formula & symmetry & method & result \\
\hline
GaRh5Ta4 & Pmmm & r²SCAN & mean Bader basin volume V_Bader of Ta 13.6 Å^3; mean Bader basin volume V_Bader of Rh 17.2 Å^3; mean Bader basin volume V_Bader of Ga 12.6 Å^3 \\
Ga9KFr2 & I-4m2 & r²SCAN & mean Bader basin volume V_Bader of Fr 37.0 Å^3; mean Bader basin volume V_Bader of K 21.8 Å^3; mean Bader basin volume V_Bader of Ga 23.8 Å^3 \\
RhCa6Ba2 & Fm-3m & r²SCAN & mean Bader basin volume V_Bader of Ba 44.6 Å^3; mean Bader basin volume V_Bader of Ca 38.5 Å^3; mean Bader basin volume V_Bader of Rh 68.2 Å^3 \\
C6H18N4O7S2 & P-1 & r²SCAN+rVV10 & mean Bader basin volume V_Bader of C 9.0 Å^3; mean Bader basin volume V_Bader of H 5.4 Å^3; mean Bader basin volume V_Bader of O 16.6 Å^3; mean Bader basin volume V_Bader of N 9.0 Å^3; mean Bader basin volume V_Bader of S 4.7 Å^3 \\
Al2Cu2La & I4/mmm & r²SCAN & mean Bader basin volume V_Bader of La 22.5 Å^3; mean Bader basin volume V_Bader of Cu 21.5 Å^3; mean Bader basin volume V_Bader of Al 14.7 Å^3 \\
ZnIrRuY2 & Imm2 & r²SCAN & mean Bader basin volume V_Bader of Y 15.4 Å^3; mean Bader basin volume V_Bader of Ru 24.6 Å^3; mean Bader basin volume V_Bader of Ir 27.2 Å^3; mean Bader basin volume V_Bader of Zn 16.9 Å^3 \\
ZnPd2Mg2 & Immm & r²SCAN & mean Bader basin volume V_Bader of Mg 6.5 Å^3; mean Bader basin volume V_Bader of Pd 27.8 Å^3; mean Bader basin volume V_Bader of Zn 16.7 Å^3 \\
La6SiAs2Te3 & C2/m & r²SCAN+rVV10 & mean Bader basin volume V_Bader of La 24.0 Å^3; mean Bader basin volume V_Bader of Si 36.9 Å^3; mean Bader basin volume V_Bader of As 36.2 Å^3; mean Bader basin volume V_Bader of Te 42.7 Å^3 \\
Ga2CoBr6Cl2 & C2/m & r²SCAN+U+rVV10 & mean Bader basin volume V_Bader of Co 11.4 Å^3; mean Bader basin volume V_Bader of Ga 12.3 Å^3; mean Bader basin volume V_Bader of Br 37.0 Å^3; mean Bader basin volume V_Bader of Cl 30.5 Å^3 \\
elpasolite ULiCs2Cl6 & - & r²SCAN+U & mean Bader basin volume V_Bader of Cs 38.9 Å^3; mean Bader basin volume V_Bader of Li 3.8 Å^3; mean Bader basin volume V_Bader of U 21.2 Å^3; mean Bader basin volume V_Bader of Cl 33.8 Å^3 \\
TaMnTe2 & Cmce & r²SCAN+rVV10 & mean Bader basin volume V_Bader of Mn 12.3 Å^3; mean Bader basin volume V_Bader of Ta 16.5 Å^3; mean Bader basin volume V_Bader of Te 33.9 Å^3 \\
Au2Cu6Rh & P6/mmm & r²SCAN & mean Bader basin volume V_Bader of Rh 16.1 Å^3; mean Bader basin volume V_Bader of Cu 11.3 Å^3; mean Bader basin volume V_Bader of Au 17.7 Å^3 \\
GaNi8Sb2 & C2/m & r²SCAN & mean Bader basin volume V_Bader of Ni 11.6 Å^3; mean Bader basin volume V_Bader of Ga 11.8 Å^3; mean Bader basin volume V_Bader of Sb 17.4 Å^3 \\
OsTiP & P-62m & r²SCAN & mean Bader basin volume V_Bader of Ti 9.4 Å^3; mean Bader basin volume V_Bader of Os 17.3 Å^3; mean Bader basin volume V_Bader of P 14.9 Å^3 \\
K2LiCoH6 & P-3m1 & r²SCAN & mean Bader basin volume V_Bader of K 22.1 Å^3; mean Bader basin volume V_Bader of Li 3.4 Å^3; mean Bader basin volume V_Bader of Co 11.4 Å^3; mean Bader basin volume V_Bader of H 11.3 Å^3 \\
C24H24CoN6O4 & P-1 & r²SCAN+rVV10 & mean Bader basin volume V_Bader of N 13.4 Å^3; mean Bader basin volume V_Bader of H 5.9 Å^3; mean Bader basin volume V_Bader of Co 9.2 Å^3; mean Bader basin volume V_Bader of C 9.1 Å^3; mean Bader basin volume V_Bader of O 14.2 Å^3 \\